DFT results

Within HSE12s, a (110) slab of tetragonal ordered Hg0.5Zn0.5Te (space group I-42d, No. 122) (film thickness 6.7 Å) is found to have an IP of 5.59 eV.
Within r2SCAN+D3(BJ), the point defect Al_Ga (site 3 of 3) in monoclinic Sr2Ga3 (space group C2/c, No. 15) (1 of 18 replaced) is found to have a DOS within ~0.4 eV of E_F of 0.536 states/eV per atom.
tetragonal CsSrSb (space group P4/nmm, No. 129) was studied in r²SCAN, where its calculated energy band gap equals 1.76 eV.
The neutral point defect Cd_i in tetragonal CdHgZn2Se4 (space group P-42m, No. 111) (32-site supercell, all Δμ = 0 relative to the elemental phases) was studied in LDA (remark: doubtful: it includes the strain energy of another functional's geometry), where its ΔE_f equals 1.31 eV.
Within r2SCAN+rVV10, the neutral point defect V_Ti in rhombohedral Cr2TiHf2N5 (space group R-3m, No. 166) (40-site supercell, all Δμ = 0 relative to the elemental phases) is found to have a ΔE_f of 2.67 eV.
A (100) slab of tetragonal CuZrP2 (space group P4/nmm, No. 129) (film thickness 5.3 Å) was studied in PET-OMAD-S (machine-learned potential), where its surface energy σ equals 1.63 J m-2.
Hg5Se2Te3 (space group Imm2) was studied in r²SCAN, where its average volume per atom equals 33.1 Å^3/atom.
Within BEEF-vdW, the point defect As_Si in orthorhombic Zr3SiC (space group Cmcm, No. 63) (doped with 25% arsenic) is found to have a DOS within ~0.4 eV of E_F of 0.588 states/eV per atom.
A neutral Pb interstitial in Pb6Sn2Se3Te5 (space group Amm2) (32-atom cell) was studied in r²SCAN, where its displacement d_max of the most displaced host atom equals 0.764 Å.
orthorhombic Y3Au4Si4 (space group Immm, No. 71) was studied in r²SCAN, where its DOS within ~0.4 eV of E_F equals 0.333 states/eV per atom.
Within PBEsol, tetragonal Pu2Pd2In (space group P4/mbm, No. 127) (remark: not the ground state) is found to have an average volume per atom of 21.6 Å^3/atom.
Within r²SCAN, a slab model of the (010) surface of Sc6Au5Ag (t_film ≈ 7 Å, surface ∥ parent {110}_cubic, outermost Au → Cu) is found to have a vacuum work function of 3.42 eV.
The (110) surface of Hf3TaRh2 (space group P4/mmm) (6.9 Å film) was studied in optB88-vdW (remark: doubtful: it includes the strain energy of another functional's geometry), where its surface energy σ equals 2.18 J m-2.
Within mBEEF, a (11-20) slab of hexagonal cesium vanadium trichloride (film thickness 14.4 Å) (remark: not the ground state; doubtful: it includes the strain energy of another functional's geometry) is found to have a surface energy σ of 0.22 J m-2.
The point defect Co_Pt in orthorhombic LaIrPtGa2 (space group Cmme, No. 67) (1 of 6 replaced) was studied in HSE06, where its DOS within ~0.4 eV of E_F equals 0.401 states/eV per atom.
Within r2SCAN+D3(BJ)-ATM, a neutral Sb vacancy in RbAlSbH (space group R3m) (32-atom cell, from the pure elements) (remark: doubtful) is found to have a ΔE_f of 3.59 eV.
The point defect Ga_Mg (site 1 of 2) in trigonal magnesium orthosilicate (Mg2SiO4) (space group P-3m1, No. 164) (1 of 12 replaced) was studied in HSE06 (remark: doubtful: it includes the strain energy of another functional's geometry), where its substitution energy equals 4.63 eV.
monoclinic Ca2Pd2Ge (space group C2/c, No. 15) was studied in MACE-MPA-0 (machine-learned potential), where its average volume per atom equals 21.6 Å^3/atom.
The point defect Lu_Y in tetragonal Y4SiSb2 (space group I-42d, No. 122) (1 of 16 replaced) was studied in r2SCAN+D3(BJ) (remark: doubtful: it includes the strain energy of another functional's geometry), where its substitution energy equals 0.32 eV.
A (100) slab of tetragonal MgGa2GeN4 (space group I-42m, No. 121) (film thickness 4.6 Å) was studied in r²SCAN, where its vacuum work function equals 5.84 eV.
triclinic HgZn2SSe2 (space group P1, No. 1) was studied in PET-OMat-S+D3(BJ) (machine-learned potential), where its average volume per atom equals 23.5 Å^3/atom.
Within r²SCAN, a (010) slab of monoclinic PdNiGe2 (space group P21/m, No. 11) (film thickness 3.5 Å) is found to have a mean distance to the closest neighbouring atom of 2.403 Å, a distance between the top and bottom atomic planes of the slab of 2.655 Å and a min. internuclear distance of 2.363 Å.
Within AM05, an ultrathin sheet of ZrSnSe4 is found to have a calculated maximum bandgap in the neighbourhood of the Fermi energy of 0.483 eV and a calculated electronic gap between occupied and empty levels of 0.483 eV.
orthorhombic VCu2 (space group Immm, No. 71) was studied in BEEF-vdW, where its average volume per atom equals 12.6 Å^3/atom.